Computed values

Within linear response in PBEsol, Li3Cu (space group Pm-3m) is found to have an electron-phonon coupling parameter λel-ph of 0.42.
MgRh6P4 (space group P-6m2) was studied in linear response in PBEsol, where its electron-phonon coupling parameter λel-ph equals 0.45.
Ba2Bi2Sb (space group No. 44) was studied in linear response in PBEsol, where its electron-phonon coupling parameter λel-ph equals 1.08.
Within linear response in PBEsol, Li2IrGe (space group No. 216) is found to have an electron-phonon coupling parameter λel-ph of 0.43.
RuCu2Be3 (space group No. 164) was studied in linear response in PBEsol, where its electron-phonon coupling parameter λel-ph equals 0.52.
ScHf3C4 (space group No. 221) was studied in linear response in PBEsol, where its electron-phonon coupling parameter λel-ph equals 0.21.
Within linear response in PBEsol, LiRh6Si4 (space group No. 187) is found to have an electron-phonon coupling parameter λel-ph of 0.25.
Within linear response in PBEsol, Ba2SrSi6 (space group P-3m1) is found to have an electron-phonon coupling parameter λel-ph of 0.36.
La3Si4 (space group No. 71) was studied in linear response in PBEsol, where its electron-phonon coupling parameter λel-ph equals 0.63.
RuPtIn2Sn2 (space group No. 166) was studied in linear response in PBEsol, where its electron-phonon coupling parameter λel-ph equals 0.64.
Within linear response in PBEsol, YCoSi2 (space group No. 63) is found to have an electron-phonon coupling parameter λel-ph of 0.47.
Within linear response in PBEsol, SrPdP (space group No. 194) is found to have an electron-phonon coupling parameter λel-ph of 0.49.
Li3AuH (space group No. 221) was studied in linear response in PBEsol, where its electron-phonon coupling parameter λel-ph equals 0.39.
Pd5SnAs (space group No. 123) was studied in linear response in PBEsol, where its electron-phonon coupling parameter λel-ph equals 0.31.
CaIr2Si2 (space group I4/mmm) was studied in linear response in r2SCAN, where its electron-phonon coupling parameter λel-ph equals 0.21.
Within linear response in PBEsol, PtCuBe4 (space group F-43m) is found to have an electron-phonon coupling parameter λel-ph of 0.30.
Au2HfIn (space group Fm-3m) was studied in linear response in PBEsol, where its electron-phonon coupling parameter λel-ph equals 0.45.
Within linear response in r2SCAN, Cs2AgGeBr4Cl2 (space group No. 139) is found to have an electron-phonon coupling parameter λel-ph of 1.56.
Within linear response in PBEsol, SrPt3Al2 (space group No. 191) is found to have an electron-phonon coupling parameter λel-ph of 0.27.
Within linear response in PBEsol, NiAs-type titanium monoantimonide (space group No. 194) is found to have an electron-phonon coupling parameter λel-ph of 0.33.
KGa2Ge2 (space group I4/mmm) was studied in linear response in PBEsol, where its electron-phonon coupling parameter λel-ph equals 0.45.
Within linear response in PBEsol, CaTi4N5 (space group No. 166) is found to have an electron-phonon coupling parameter λel-ph of 0.65.
Within linear response in PBEsol, AlB2-type BaGa2 (space group No. 191) is found to have an electron-phonon coupling parameter λel-ph of 0.66.
AlB2-type yttrium diboride was studied in linear response in PBEsol, where its electron-phonon coupling parameter λel-ph equals 0.38.